DFT results

- stibnite Sb2S3 (Pnma), interstitial P: r2SCAN+rVV10 with HSE06 band edges (remark: a lower state may be missing) most positive thermodynamically stable charge state 5 e
- SiCl4(a) → SiCl3(a) + Cl(a) on Si-terminated t-WSi2(112) predosed to a coverage of 2.4 O atoms/nm², 1.24 nm² cell: optB88-vdW//rev-vdW-DF2 (remark: the same calculation in rev-vdW-DF2 missed its lab check on clean surfaces' barriers; the layer rearranges into a lower form than its reference; the layer has a lower arrangement that the search missed; counts from the reactant's rearranged layer; the top may be too high, as its layer is in a higher form than the reactant's) activation energy (Ea) relative to the adsorbed reactant state 0.97 eV
- wurtzite aluminium nitride, Ge_Al-Be_Al associate, charge +1, spin 1/2, about C1 symmetry, nucleus: N with 4 Al at 1.89 to 1.90 Å, 2.89 Å from the atom with the most spin: DD-PBE0 on HSE06 geometries ¹⁴N isotropic hyperfine coupling constant 3.44 MHz, ¹⁴N anisotropic hyperfine constant b (A∥ = a + 2b) 2.59 MHz, ¹⁴N NQCC 0.22 MHz, spin density integrated over the atom's Voronoi cell 0.045 electrons
- the gas-phase protolysis NbF5 + PH3 → Nb(PH2)F4 + HF: r2SCAN-D4//ωB97X-D3(BJ) (remark: the same calculation in ωB97M-V missed its lab check on activation energies; the saddle lies below the separated products) enthalpy of the singlet transition state relative to the separated reactants at 298 K 105.0 kJ/mol
- transition state of the gas-phase protolysis Pt(CH3)3Cp + PH3 → Pt(CH3)2(PH2)Cp + CH4, singlet path: ωB97X-D3(BJ) d(H–C) of the forming bond 1.59 Å, Mayer's bond order for the nascent hydrogen-carbon bond 0.28
- hydroxylated hexagonal La2O3(0001) (10.0 OH/nm²), O atom (bonded to H and C, and to La of the surface; donating an H bond to O) of intact adsorbed acetylacetone (enol), coverage 0.83 per nm²: r2SCAN on r2SCAN+rVV10 geometries (remark: one of several forms of this termination; the surface is metastable, as it has a lower form; at best metastable, as a reacted form is lower; a bond of the surface opens; a little less sure, as it converged slowly) Bader charge on core-ionised O, counting the hole's positive charge -0.77 e, adsorbate's uptake of Bader electrons in response to core ionisation (overstates the charge transfer) 0.23
- amorphous Al2O3 film on amorphous InGa3Zn2O8, Zn atom (bonded to 5 O at 1.99 to 2.19 Å; 1.2 Å from the defect's centre; 0.9 Å into the amorphous InGa3Zn2O8 from the interface) at a Ga vacancy with added H (charge 0; 1.5 Å into the amorphous InGa3Zn2O8 from the interface) in a stack: HSE06 hybrid DFT (remark: one small model of the interface; includes a wider rearrangement of the stack; atoms move off their sites) IAO atomic charge of zinc in the electronic ground state 1.54 e
- HCl/PtSi(011) (b < a < c setting, Si-terminated) with 10.1 Si/nm² preadsorbed, 1.58 nm² cell: rev-vdW-DF2 intra-adsorbate Cl–H bond length 1.35 Å
- Ir48Ta12N40 (amorphous), melt-quenched: DFT (PBEsol) (remark: some light atoms bonded to each other; its elements have begun to separate, so it may depend on the cell's size; not fully relaxed; a learned potential made the glass) N(EF) 0.56 states/(eV atom)
- indium zinc oxide (amorphous, 5 In per 1 Zn), O atom (bonded to 3 In and 1 Zn; to 5 In without the defect; 2.31 Å from the defect) at an O vacancy (charge +2; the missing O was bonded to 3 In and 1 Zn; nearest metals Zn at 1.3 Å, In at 2.3 Å, In at 2.4 Å, In at 2.9 Å and Zn at 3.2 Å): r2SCAN meta-GGA (remark: not checked against measurements; a learned potential made the glass; includes a lasting rearrangement of the glass; without the cell's charged background, about 0.2 eV higher per unit of positive charge; with the core hole its sign may differ) initial-state O 1s core-level binding energy shift relative to the O average in the defect-free film 0.43 eV, initial-state contribution to the O 1s binding energy shift, referenced to the same atom with no defect present 0.11 eV
- amorphous phase of In-Ga-Zn-O with 2:3:1 cation stoichiometry, O atom (bonded to 2 In and 1 Ga at 1.86 to 2.18 Å), defect-free, quenched sample 7: r2SCAN with semicore states (remark: such values missed their lab check; a learned potential made the glass) ¹⁷O NMR quadrupolar coupling parameter C_Q 5.07 MHz
- O-doped AlSb (F-43m, 5.4×10²⁰ cm⁻³, 3.12% of Sb sites substituted), periodic array of neutral dopants, at the undoped r2SCAN+rVV10 lattice, site symmetry 3m, no spin-orbit coupling: TASK on r2SCAN geometries (remark: not checked against measurements) doping-induced shift of the lowest sublevel of the split conduction band edge (majority spin) -0.023 eV, spectral weight of the lowest majority-spin level of the split conduction band minimum 76 %, doping-induced shift of the second-lowest majority-spin CBM sublevel 0.269 eV, majority-spin spectral weight of the second-lowest level of the split bottom of the conduction band 10 %